Calculated properties

Ti(0001) with its terrace covered by 7.6 F per nm², etch step *TiF + *F → TiF2(g) (the Ti is an adatom, and takes F from the terrace), A = 1.19 nm² per surface cell by RPBE//r2SCAN+rVV10 (remark: not checked against measurements; its electronic state is in doubt; r2SCAN+rVV10's magnetism here may be an artefact) => E$_a$,rev (from the adsorbed products) 0.19 eV
gas-phase dissociative electron attachment e⁻ + ZrCl4(PMe3) → ZrCl3(PMe3) + Cl⁻ by ωB97M-V//ωB97X-D3(BJ) (remark: not checked against measurements) => thermodynamic threshold (T = 0 K) 1.05 eV
pristine Au(111), ordered monolayer of the thiol C4H10S (R-SH → RS* + ½ H2, R = butyl), molecular coverage 3.92 nm⁻², 2 per periodic cell by rev-vdW-DF2 (remark: this kind of calculation missed its lab check; without the metal adatoms that real thiolates bind; without the herringbone reconstruction) => height of the monolayer's topmost atom above that of the uncoated surface, excluding hydrogen atoms 5.7 Å
V_O defect in the interface region of a-Al$_2$O$_3$ on a-InGa$_3$Zn$_2$O$_8$, site in the amorphous InGa$_3$Zn$_2$O$_8$ film, 4.9 Å off interface 1, bonds to 1 gallium, 1 indium and 1 zinc by HISS (remark: one site in one model; shallow levels aren't counted; a lower structure may be missing) => equilibrium charge state for E$_F$ = E$_{VBM}$ of a-InGa$_3$Zn$_2$O$_8$ 2 e, defect charge state with the Fermi level at the conduction band edge of amorphous InGa$_3$Zn$_2$O$_8$ 0.00 e
m-ZrO$_2$(001) surface hydroxylated with 7.5 bridge-bonded OH per nm², reaction O-H* + ZrCp(NMe2)3 → O-Zr(C5H5)(NMe2)2* + HNMe2 (first ligand exchange), lateral cell area of 1.07 nm² by r2SCAN+rVV10 (remark: this method missed its lab check on barriers; includes a rearrangement after desorption) => overall kinetic barrier for reaction and desorption (largest cumulative climb between any state and a later one) 0.11 eV
C_Ni defect 1.4 Å beneath the Al-terminated (100) surface of NiAl, carbon relaxes away from the ideal site by r2SCAN+rVV10 on rescaled rev-vdW-DF2 geometries (remark: the same calculation in rev-vdW-DF2 missed its lab check on pure metals; reference state: run without spin, though it may be magnetic) => segregation energy relative to the equivalent site 4.3 Å below the surface (negative if this site is favored) -2.96 eV
NH$_2$/H-terminated AlN(10$\bar{1}$0) (one NH$_2$ per surface Al, one H per surface N), reaction NH2* + H2S → SH* + NH3 (surface group's replacement), lateral cell size 0.93 nm² by r2SCAN+rVV10 (remark: not checked against measurements) => E(pre-reaction complex) − E(surface) − E(gas-phase reactant) -0.37 eV, ΔE$_{rxn}$ (separated reactants → separated products) -0.18 eV, ΔE$_{rxn}$ (separated reactants → separated products, best site found) -0.36 eV, energy change on going from infinitely separated reactants to surface-bound products, before any desorb -0.59 eV, ΔE$_{des}$ (gaseous product) 0.42 eV
antipolar orthorhombic (Pbca) ZrO2 with Cd on 3.12% of the cation sites and compensating vacancies on 1.56% of the O sites, stress-free, one quasi-random Zr31CdO63 cell by r²SCAN (remark: not checked against measurements) => shortest pseudocubic lattice parameter 5.046 Å, b$_{pc}$ (a$_{pc}$ ≤ b$_{pc}$ ≤ c$_{pc}$) 5.117 Å, longest pseudocubic lattice parameter 5.273 Å